| Compound | Space group | System | Theory | Remark | Cleavage energy [J/m²] |
|---|---|---|---|---|---|
| TeSe2 | R-3m, #166 | freestanding sheet, 1-layer | HSE06+D3 | - | 0.23 |
| TiSn4Se10 | C2/m, #12 | freestanding sheet, thickness of 2 layers | r2SCAN+D3(BJ) | - | 0.32 |
| GaTeSiAs | P3m1, #156 | freestanding sheet, thickness of 2 layers | HSE06+D3 | - | 0.22 |
| SnGeTe3 | P-31m, #162 | freestanding sheet, 1-layer | DFT-LDA | - | 0.28 |
| Sr2SnI6 | C2/m, #12 | freestanding sheet, 1-layer | r2SCAN+D3(BJ) | - | 0.15 |
| Cu2Bi2O2SSe | P4mm | sheet, 2 layers | r2SCAN+D3(BJ) | - | 2.59 |
| BiSF | P3m1, #156 | freestanding sheet, thickness of 2 layers | HSE06+D3 | - | 0.29 |
| rhodium(III) bromide (RhBr3) | C2/m, #12 | freestanding sheet, thickness of 3 layers | HSE06+D3 | - | 0.18 |
| ReTe2 | P-1 | sheet, 2 layers | r2SCAN+D3(BJ) | - | 0.42 |
| PdZrWSe6 | Cm, #8 | freestanding sheet, 1-layer | r2SCAN+D3(BJ) | - | 0.46 |
| MnRhCl6 | C2, #5 | freestanding sheet, thickness of 2 layers | rev-vdW-DF2 | - | 0.22 |
| bismuth tellurochloride (BiTeCl) | P63mc, #186 | freestanding sheet, thickness of 2 layers | rev-vdW-DF2 | - | 0.31 |
| indium(III) bromide (InBr3) | C2/m, #12 | freestanding sheet, 1-layer | HSE06+D3 | - | 0.13 |
| NbPo2H | R3m, #160 | freestanding sheet, thickness of 2 layers | rVV10 | - | 0.49 |
| VSCl | C2/m | sheet, 1 layer | r2SCAN+D3(BJ) | - | -0.31 |
| CaGe2P2 | R-3m, #166 | freestanding sheet, 1-layer | rVV10 | - | 0.68 |
| ZrSn2S2Se4 | C2/m, #12 | freestanding sheet, 1-layer | r2SCAN+D3(BJ) | - | 0.30 |
| CoTeMoO6 | P21212, #18 | freestanding sheet, 1-layer | r2SCAN+rVV10 | not the ground state | 0.55 |
| HfSnS4 | P21/m, #11 | freestanding sheet, thickness of 2 layers | rev-vdW-DF2 | - | 0.31 |
| PdSe6I2 | P-1, #2 | freestanding sheet, thickness of 3 layers | rVV10 | - | 0.49 |
| Sn3S2Se4 | C2/m, #12 | freestanding sheet, 1-layer | SevenNet-0+D3(BJ) (machine-learned potential) | - | 0.31 |
| W2S3Te | P2/m, #10 | freestanding sheet, thickness of 2 layers | r2SCAN+D3(BJ) | - | 0.48 |
| TaSn2S4Se2 | C2/m, #12 | freestanding sheet, thickness of 2 layers | r2SCAN+D3(BJ) | - | 0.32 |
| Mg2NiBr6 | C2/m | sheet, 1 layer | PET-OMat-S+D3(BJ) (machine-learned potential) | - | 0.22 |
| ZrSSe | P2/m, #10 | freestanding sheet, thickness of 3 layers | r2SCAN+D3(BJ) | - | 0.36 |
| Hf2S3Se | Pm | sheet, 2 layers | rVV10 | - | 0.39 |
| HfSTe | P2/m, #10 | freestanding sheet, thickness of 4 layers | PET-MAD-S 1.6+D3(BJ) (machine-learned potential) | - | 0.40 |
| MnSeTe | P3m1, #156 | freestanding sheet, thickness of 3 layers | DFT-LDA | - | 0.30 |
| In3SeF7 | P3m1, #156 | freestanding sheet, thickness of 2 layers | rVV10 | - | 0.14 |
| Ti2PdS6 | P-1, #2 | freestanding sheet, thickness of 3 layers | r2SCAN+D3(BJ) | - | 0.46 |
| IrPS3Se | C2/m, #12 | freestanding sheet, thickness of 2 layers | r2SCAN+D3(BJ) | - | 0.35 |
| Ca2In2S5 | P-3m1, #164 | freestanding sheet, thickness of 2 layers | HSE06+D3 | - | 0.21 |